Calculated properties

compound	case	theory	remark	mean O-Ru ICOHP (added O bonded to 3 Ru, with at least one of those over 0.6 Å above it) [eV]	mean O-Ru bond order ICOBI (added O bonded to 3 Ru, with at least one of those over 0.6 Å above it)
O-covered Ru(0001) at a coverage of 23.8 O atoms/nm², starting from the clean surface	A = 0.76 nm² per surface cell	r2SCAN+rVV10	a rebuilt layer, which a real surface needn't reach; from a provisional projection; r2SCAN+rVV10's magnetism here may be an artefact	-3.75	0.47